Calculated properties

am-In₂O₃, In atom (bonded to 6 O; to 5 O without the defect; 3.72 Å from the defect) at interstitial H (charge -1; as H on metal; nearest metals In at 1.9 Å, In at 2.0 Å, In at 2.8 Å, In at 3.0 Å and In at 3.3 Å) / LAK on r2SCAN geometries (remark: such values missed their lab check, which had only other elements; a learned potential made the glass; usually not the lowest form at this charge) / C_Q(¹¹⁵In): 175 MHz
α-cristobalite SiO₂(101) with single silanols (one OH per surface Si) at 4.9 per nm², reaction O-H* + Sb(NMe2)3 → O-Sb(NMe2)2* + HNMe2 (first ligand exchange), surface supercell of 1.63 nm² / transition-state theory on HSE06-D3(BJ)//r2SCAN+rVV10 (remark: r2SCAN+rVV10 missed its lab check on barriers; a barrierless path may exist) / log10(k/s⁻¹) from the adsorbed state at 100 °C: 10.4 / log10(k/s⁻¹) from the adsorbed state at 200 °C: 10.7 / log10(k/s⁻¹) from the adsorbed state at 300 °C: 10.9 / log10(k/s⁻¹) from the adsorbed state at 400 °C: 11.1
β-ZrF₄(100) surface, ligand transfer F* + SOCl2 → Cl* + SOFCl, which hands Cl to a top Zr atom (originally bonded to 6 F), cell area 1.54 nm² / transition-state theory on RPBE//r2SCAN+rVV10 (remark: r2SCAN+rVV10 missed its lab check on barriers; a higher saddle may lie on the way; a lower path may exist) / lg(r/s⁻¹) per free surface site at 150 °C, starting from the gas at a pressure of 1 Torr: -13.9 / lg(r/s⁻¹) per free surface site at 250 °C, starting from the gas at a pressure of 1 Torr: -11.2 / lg(r/s⁻¹) per free surface site at 350 °C, starting from the gas at a pressure of 1 Torr: -9.3
SiH₂I adsorbed on Si-terminated PtSi(011) (axes b < a < c) carrying 6.3 preadsorbed I per nm², A = 1.58 nm² / rev-vdW-DF2 (remark: this method missed its lab check on clean surfaces; the surface itself rearranges) / formation energy referenced to gas-phase SiH₄, HI and H₂: -0.55 eV / shift in adsorption energy vs. the clean surface (positive if weaker): 1.24 eV
FeF₃(011̄2), fivefold site, reaction Fe* + F* + Al(CH3)3(g) → Fe(CH3)* + AlF(CH3)2(g) at a top Fe atom (originally bonded to 5 F), cell area 1.33 nm² / rev-vdW-DF2//r2SCAN+rVV10 (remark: not checked against measurements; its electronic state is in doubt) / ligand-uptake reaction energy: -1.06 eV
MgO:Be (rock salt, 12 Be_Mg in 16 f.u.), lowest-energy configuration found, zero stress, space group C2/m, pseudocubic axes with a ≤ b ≤ c / DFT-LDA (remark: the same calculation in PBEsol on the r2SCAN+rVV10 structure missed its lab check; the rock-salt cell is probably only metastable; the structure is a saddle, not a minimum) / clamped-ion permittivity ε∞,a: 3.44 / electronic dielectric constant ε∞ along b: 3.44 / optical dielectric constant along the c axis: 3.48
bare Ir(111), band of the scissor of CH2 bonded to C and Zn (one mode per cell) at the reacting site before the step ZnEt* → Zn* + Et* (earlier: ZnEt2 dissociates at its bond to Et), 1.0 nm² cell / DFT (PBEsol) (remark: such values missed their lab check in r2SCAN+rVV10) / harmonic frequency: 1377 1/cm
amorphous In-Ga-Zn oxide (In:Ga:Zn = 3:2:1), Ga atom (bonded to 5 O at 1.85 to 2.04 Å), defect-free, quenched sample 3 / r2SCAN with semicore states (remark: such values missed their lab check; a learned potential made the glass) / C_Q(⁷¹Ga): 10.7 MHz
clean (1̄11)-oriented monoclinic HfO₂ surface, F atom (bonded to C; F-C 1.36 Å; one of 4 alike) of intact adsorbed hexafluorobutadiene, coverage 0.76 × 10¹⁴ cm⁻² / PBEsol ΔSCF on r2SCAN+rVV10 geometries (remark: its lab check passed, but had no case like this; at best metastable, as a reacted form is lower) / EB(F 1s) (adsorbate-free surface E_vac = 0, calibrated to one experimental line): 692.05 eV
F-transfer step from adsorbed PF₂ to the Pt(111) surface, PF₂* → PF* + F* / RPBE//rev-vdW-DF2 (remark: not checked against measurements) / reaction energy for separately adsorbed reactants and products: 1.02 eV
VSi₂ (P6₂22), one Br atom captured by the V monovacancy, Br coordinated by 4 V and 8 Si, one Si displaced from its site onto the V sublattice, vacancy formation energy included, Br referenced to Br₂ gas and removed V to elemental V / DFT (r2SCAN) (remark: not checked against measurements) / solution energy without ZPE correction: 7.37 eV / zero-point-corrected energy of solution ΔE_sol: 7.40 eV
amorphous indium gallium zinc oxide with an atomic ratio of In:Ga:Zn = 1:1:4, O atom (bonded to 1 In and 3 Zn; 2.84 Å from the defect) at an O vacancy holding one H (charge +1; as H on metal; the missing O was bonded to 1 Ga and 2 Zn; nearest metals Ga at 1.8 Å, Zn at 2.1 Å, Zn at 2.8 Å, Zn at 3.2 Å and Zn at 3.3 Å) / LAK on r2SCAN geometries (remark: such values missed their lab check; a learned potential made the glass) / ¹⁷O quadrupolar coupling constant C_Q: -1.85 MHz
ZrF₄ + HBr → ZrBrF₃ + HF (gas-phase protonolysis) / ωB97M-V//ωB97X-D3(BJ) (remark: this method missed its lab check on transition metals' reaction enthalpies) / heat of reaction ΔH at 298 K: 27.5 kJ/mol / ΔG of reaction at 100 °C and 1 bar: 24.6 kJ/mol / ΔG of reaction at 200 °C and 1 bar: 24.0 kJ/mol / ΔG of reaction at 300 °C and 1 bar: 23.4 kJ/mol / ΔG of reaction at 400 °C and 1 bar: 22.8 kJ/mol
Si, Niᵢ–Sn_Si complex, charge +1, spin 1/2, about Cs symmetry, nucleus: Si with 1 Ni at 2.26 Å and 4 Si at 2.34 to 2.47 Å, 2.26 Å from the atom with the most spin / r2SCAN on HSE06 geometries (remark: sensitive to the k-mesh) / spin-up minus spin-down electron count in the atom's Voronoi cell: 0.055 electrons
amorphous indium gallium zinc oxide with an atomic ratio of In:Ga:Zn = 2:1:1, In atom (bonded to 5 O; 3.92 Å from the defect) at an O vacancy (charge 0; the missing O was bonded to 1 In and 2 Ga; nearest metals Ga at 1.1 Å, Ga at 1.7 Å, In at 2.6 Å, In at 3.0 Å and Zn at 3.3 Å) / DFT (r2SCAN) (remark: not checked against measurements; a learned potential made the glass; with the core hole its sign may differ) / initial-state ΔBE(In 1s) vs. the In mean in the defect-free film: 0.39 eV / initial-state indium 1s core-electron binding energy minus that of the same atom without the defect: -0.04 eV
the second intermediate in the aqueous cleavage of the Si-H bond of SiH2(GeH3)-H (a cluster model of SiGe) by OH⁻ with N(CH3)4⁺, 3 further explicit waters, etchant at 1 mol/L, its parts already together, associative path; at this point: with the bond broken and a new group on the center / B3LYP-D4/C-PCM / d(Si–H) for the bond to the leaving group: 3.466 Å / internuclear separation R(Si–O) of the new bond: 1.646 Å / angle between the newly bound group and the leaving group at the reaction center: 37 degrees
one S guest atom on a free-standing graphene sheet with a one-ring, six-atom pore whose 6 pore-edge carbons each hold one F / rev-vdW-DF2 on r2SCAN+rVV10 geometries (remark: r2SCAN+rVV10 missed the one such barrier measured; the atom probably desorbs more easily than it passes; partly strain, at r2SCAN+rVV10's lattice constant) / activation energy for crossing the sheet from the site where it lands: 1.77 eV
antiferrodistortive SrTiO₃, Cr_Ti center, charge 0, spin 1, about C1 symmetry, nucleus: O with 1 Ti at 1.92 Å, 1 Cr at 1.96 Å and 2 Sr at 2.68 to 2.69 Å, 1.96 Å from the atom with the most spin / r2SCAN on HSE06 geometries (remark: some of the distortion may be the host's own) / ¹⁷O quadrupole coupling constant: -2.80 MHz / spin-up minus spin-down electron count in the atom's Voronoi cell: 0.038 electrons
Si₃H₈* → SiH₃SiHSiH₃* + H* on the Si-terminated NbSi₂(101̄2) surface with 7.8 CH₃/nm² preadsorbed, A = 1.53 nm² / RPBE//rev-vdW-DF2 (remark: the barrier may be too high, as the path starts above the reactants' lowest state; the surface itself rearranges; the layer rearranges into a higher form than its reference, and a lower one may exist; may include a further rebuilding of the surface) / transition-state energy referenced to the vapor-phase reactant: 2.52 eV
HfZrO₄ (Pc), C_O–Al_Zr complex, polar orthorhombic phase, Hf and Zr in alternate (001) planes, charge 0, spin 1/2, on the O site with 1 Hf and 2 Zr at a mean 2.11 Å, about C1 symmetry, nucleus: Hf with 7 O at 2.09 to 2.24 Å, 3.11 Å from the atom with the most spin / DD-PBE0 on HSE06 geometries / spin-up minus spin-down electron count in the atom's Voronoi cell: 0.008 electrons
amorphous Ga-Zn-O with Ga:Zn = 2:1, O atom (bonded to 2 Ga and 1 Zn; 3.77 Å from the defect) at an O vacancy holding one H (charge -1; as H on metal; the missing O was bonded to 2 Ga and 1 Zn; nearest metals Ga at 1.6 Å, Zn at 1.8 Å, Ga at 3.1 Å, Zn at 3.4 Å and Ga at 3.5 Å) / LAK on r2SCAN geometries (remark: such values missed their lab check; a learned potential made the glass; metals trap two of the electrons) / ¹⁷O quadrupolar coupling constant C_Q: 4.87 MHz
a 5-atom Bi cluster on hydroxylated α-Al2O3(0001), with 15.3 bridging OH per nm², lowest form found, unreacted with the surface / rev-vdW-DF2 (remark: the same calculation in r2SCAN+rVV10 missed its lab check) / average adatom–adatom binding energy per atom of the cluster, isolated-adatom reference (positive = attractive): 1.74 eV / energy cost of splitting off one atom as an isolated adatom: 1.12 eV / Eb = (E_slab + n E_atom − E_cluster/slab)/n: 2.26 eV / dissociation energy into adsorbed 3-atom and 2-atom clusters: 1.67 eV
thermal Co ALD on Co(0001) with Co(tmeda)Cl₂ as the precursor and HCHO as the co-reactant, doses: 10 Pa for 2 s then 100 Pa for 10 s, with 5 s purges, tmeda: tetramethylethylenediamine / a mean-field microkinetic model on optB88-vdW//rev-vdW-DF2 (worse than guessing on published processes) (remark: this model missed its lab check; the model has no sink for the precursor's carbon, so any that stays limits growth; saturation is unsure, as dense layers rebuild the surface; self-limited growth, with solid C favoured) / net per-cycle Co growth at 400 °C: 0.22 atoms/nm²
elementary step TaBr₅* → TaBr₄* + Br* on the Si termination of TaSi₂(101̄2) at 13.8 nm⁻² H precoverage, A = 1.53 nm² / harmonic transition-state theory on optB88-vdW//rev-vdW-DF2 (remark: the same calculation in rev-vdW-DF2 missed its lab check on clean surfaces' barriers; it may split as it lands; may be too fast, as any rise to the separated fragments isn't counted) / log10 of the forward rate constant in s⁻¹ at 200 °C: 4.8 / log10 of the forward rate constant in s⁻¹ at 300 °C: 6.1 / log10 of the forward rate constant in s⁻¹ at 400 °C: 7.0